First-principles data

[PBEsol] V3O4 (space group Fd-3m), (001) in-plane biaxial strain of +2.4%: net magnetization = 0.94 μB per atom